DFT results

formula & space group & case & functional & remark & result \\
\hline
trigonal TiVS$_{2}$Te$_{2}$ & P3m1, No. 156 & lattice parameters set to MoVS$_{2}$Te$_{2}$ values & DFT-LDA & - & mean density of states in a window of roughly ±0.2 eV centred on E$_{F}$ 0.874 states/eV per atom; spin polarization ratio near the Fermi energy -10.54 %; largest atomic spin magnetic moment 0.242 μB \\
B2 MgLa & - & - & DFT (PBEsol) & - & mean density of states in a window of roughly ±0.2 eV centred on E$_{F}$ 1.008 states/eV per atom; average Fermi velocity 3.741 10⁵ m/s \\
hexagonal AuCdSn$_{2}$ & P$\bar{6}$m2, No. 187 & uniaxial [11$\bar{2}$0] strain of -2.4% & DFT (PBE) & - & mean density of states in a window of roughly ±0.2 eV centred on E$_{F}$ 0.471 states/eV per atom; strain energy 1.385 meV per atom; σ (uniaxial, tension positive) -0.519 GPa \\
C15 NbCr$_{2}$ & - & +2% biaxial strain parallel to (111) & revPBE & - & mean density of states in a window of roughly ±0.2 eV centred on E$_{F}$ 1.100 states/eV per atom \\
hexagonal BaSc$_{2}$Zr & P$\bar{6}$m2, No. 187 & lattice parameters set to BaY$_{2}$Zr values & TPSS & - & mean density of states in a window of roughly ±0.2 eV centred on E$_{F}$ 1.562 states/eV per atom \\
cubic MnGe & P2$_{1}$3, No. 198 & - & DFT (PBEsol) & doubtful & mean density of states in a window of roughly ±0.2 eV centred on E$_{F}$ 0.658 states/eV per atom \\
hexagonal HfZrN$_{2}$ & P$\bar{6}$m2, No. 187 & - & DFT (PBE) & - & mean density of states in a window of roughly ±0.2 eV centred on E$_{F}$ 0.748 states/eV per atom; average Fermi velocity 3.057 10⁵ m/s \\
hexagonal SiGe & P6$_{3}$/mmc, No. 194 & - & r2SCAN meta-GGA & - & mean density of states in a window of roughly ±0.2 eV centred on E$_{F}$ 0.346 states/eV per atom \\